Computed values

## Br₂Cs₂H₄K₃Na [Amm2]
PBEsol results
Debye characteristic temperature from elastic data: 124.9 K

## ScSr₂ [R3̄m]
PBEsol results
Debye characteristic temperature from elastic data: 153.0 K

## PdNiAuIn [Pmmm]
HSE03 results
Debye characteristic temperature from elastic data: 289.4 K

## AgCuV₁₀ [C2/m]
PET-MAD-S 1.6 (machine-learned potential) results
Debye characteristic temperature from elastic data: 378.9 K

## Ba₂Bi₂O₂Se₃ [C2/m]
SevenNet-l3i5 (machine-learned potential) results
Debye characteristic temperature from elastic data: 171.9 K

## Cd₅S₃Te₂ [I4̄m2]
rev-vdW-DF2 results
Debye characteristic temperature from elastic data: 175.5 K

## Al₄LaNi₂Sc [Amm2]
PBEsol results
Debye characteristic temperature from elastic data: 379.9 K

## Li₃NbO₄ [I4̄2m]
HSE06 results
Debye characteristic temperature from elastic data: 482.0 K